A neutral Pt-site vacancy (next to 3 Ni and 9 Pt) in Pt<sub>3</sub>Ni (P-6m2) (in the platinum-rich limit, using a cell of 36 atoms) was studied in MACE-MPA-0 (machine-learned potential), where its ΔE<sub>f</sub> equals 1.14 eV.
Within r²SCAN+D3(BJ)-ATM, a neutral Ag vacancy in CaAg2IrF8 (P2/m) (36-atom cell, from the pure elements) (remark: doubtful: it includes the strain energy of another functional's geometry) is found to have a ΔE<sub>f</sub> of 0.99 eV.
A (001) film of BaMgAg (about 9 Å thick (on the ordered crystal's own axes), with Eu for the outermost Ba) was studied in DFT (PBEsol), where its spin polarization near the Fermi level equals 13.89 % and its maximum spin magnetic moment on a single atom equals 6.952 Bohr magnetons.
A (100) slab of CaIrP (slab thickness of about 8 Å, indexed in the ordered cell, Ca atoms nearest the surface replaced with Ba) was studied in DFT (PBEsol), where its mean nearest-neighbour distance equals 2.483 Å, its distance between the outermost atomic planes equals 7.207 Å and its distance from a substituent to the closest unsubstituted atom of the slab equals 2.926 Å.
A Cu dopant on a Mg site in MgV<sub>2</sub>O<sub>6</sub> (C2/c) (site fraction 1/4) was studied in HSE06 hybrid DFT, where its calculated maximum gap around the Fermi energy equals 3.691 eV, its calculated energy gap between occupied and unoccupied states equals 3.691 eV, its net spin magnetic moment per cell equals 1 Bohr magnetons and its maximum spin magnetic moment on a single atom equals 0.787 Bohr magnetons.
ordered Cd<sub>0.75</sub>Hg<sub>0.25</sub>S<sub>0.25</sub>Se<sub>0.75</sub> (Amm2) was studied in MACE-MPA-0 (machine-learned potential), where its bulk modulus K equals 40 GPa.
Pt<sub>4</sub>NiAg (P4/mmm) was studied in DFT-LDA, where its density of electronic states g(E) within roughly 0.2 eV on either side of the Fermi level equals 1.293 states/eV per atom, its spin polarization near the Fermi level equals -12.99 % and its maximum spin magnetic moment on a single atom equals 0.634 Bohr magnetons.
Within r2SCAN meta-GGA, a neutral In vacancy in InGaAl2P4 (P-4m2) (32-atom cell) (remark: doubtful: the moment doesn't fit the electron count, so bands are partly filled on this k-mesh) is found to have a net spin magnetic moment per cell of 2.001 Bohr magnetons and a maximum spin magnetic moment on a single atom of 0.262 Bohr magnetons.
Within HSE06 hybrid DFT, the (110) surface of VAu<sub>3</sub> (P4/nmm) (11.0 Å thick film) is found to have a WF of 4.68 eV.
Ag<sub>3</sub>GaAl<sub>2</sub> (Pmmn) was studied in HSE06 hybrid DFT (remark: doubtful: it includes the strain energy of another functional's geometry), where its formation enthalpy equals -0.05 eV atom⁻¹.
The (001) surface of Zr<sub>2</sub>ZnN (Cmcm) (4.4 Å thick film) was studied in HISS, where its WF equals 3.23 eV.
Within DFT (PBEsol), Cu<sub>2</sub>CdSiS<sub>2</sub>Te<sub>2</sub> (Fmm2) is found to have an electron band mass of 0.14 mₑ.